Calculated properties

tetragonal Ba3 O5 V1 [P4/ncc] / HSE / calculated direct band gap: 2.52 eV
orthorhombic Cu1 S1 Sb1 [Pnma] / HSE / calculated direct band gap: 0.65 eV / calculated energy gap including spin-orbit interaction: 0.58 eV
Sr3Al3Ge2SbO14 [P321] / HSE / calculated direct band gap: 5.55 eV / calculated energy gap including spin-orbit interaction: 5.46 eV
rutile tin(IV) oxide / HSE / calculated direct band gap: 2.93 eV / mass per unit volume: 6.94 g/cm^3 / energy relative to competing phases: -458 meV atom⁻¹ [expt.: band gap = 3.7 eV (rutile), density = 7 g/cm³ (cassiterite, synthetic)]
MgGe2W3O12 [R-3c] / r²SCAN / calculated direct band gap: 3.48 eV
Li2GeSe3 [Cmc21] / HSE / calculated direct band gap: 2.90 eV / calculated energy gap including spin-orbit interaction: 2.49 eV
Mg4MnTe5 [I-4] / HSE / calculated direct band gap: 3.02 eV
trigonal Hf1 N2 Zn1 [P3m1] / HSE / calculated direct band gap: 3.69 eV / calculated energy gap including spin-orbit interaction: 3.31 eV / mass per unit volume: 9.33 g/cm^3 / energy relative to competing phases: -45 meV atom⁻¹
cubic Mg4 Ni3 O9 Zn2 [Fm-3m] / HSE / calculated direct band gap: 4.44 eV / mass per unit volume: 5.43 g/cm^3 / energy relative to competing phases: 35 meV atom⁻¹
monoclinic Br3 Ga1 Zn1 [P21/c] / HSE / calculated direct band gap: 4.09 eV
tetragonal B5 C1 K1 [P4/nmm] / HSE / calculated direct band gap: 1.71 eV
trigonal Ga1 Hf1 Se3 [P-3m1] / HSE / calculated direct band gap: 1.91 eV / calculated energy gap including spin-orbit interaction: 0.82 eV